First-principles data

ordered Mg₀.₅Zn₀.₅TiO₃ (space group R3), +0.5% biaxial strain in the (0001) plane
functional: PBE+U
remark: doubtful: it includes the strain energy of another functional's geometry
E_strain: -0.066 meV per atom

Na2NiCl4 (space group I41/amd), +3% biaxial strain in the (001) plane
functional: PET-OMat-S (machine-learned potential)
E_strain: 3.589 meV per atom
average in-plane normal stress (+ tensile, − compressive): 0.941 GPa

hexagonal tungsten carbide (space group P6̄m2), +1% biaxial strain in the (0001) plane
functional: PET-OMat-S (machine-learned potential)
E_strain: 5.313 meV per atom
average in-plane normal stress (+ tensile, − compressive): 7.902 GPa

tausonite (strontium titanium oxide), +0.8% uniaxial strain along [111]
functional: SevenNet-l3i5+D3(BJ) (machine-learned potential)
E_strain: 0.605 meV per atom
σ_uniaxial (tensile > 0): 2.010 GPa

GeSi₂N₄ (space group Cc), -2.4% uniaxial strain along [010]
functional: GFN1-xTB (tight binding)
E_strain: 4.614 meV per atom
σ_uniaxial (tensile > 0): -5.601 GPa

AlCu₂Ti₃ (space group Pmmn), +0.8% uniaxial strain along [010]
functional: EAM (force field)
remark: doubtful: it relaxed to a cell whose proportions differ from the given one's by over 8%
E_strain: 0.094 meV per atom
σ_uniaxial (tensile > 0): 0.230 GPa

ordered Ga₀.₅Al₀.₅Sb (space group Pm), +1.6% uniaxial strain along [010], other dimensions held
functional: DFT-PBEsol
E_strain: 2.104 meV per atom
σ_uniaxial (tensile > 0): 1.506 GPa

ordered NaTa₀.₅Nb₀.₅O₃ (space group R3), +1.5% shear strain between [1-100] and [0001]
functional: DFT-PBEsol
E_strain: 0.245 meV per atom
shear stress: 0.405 GPa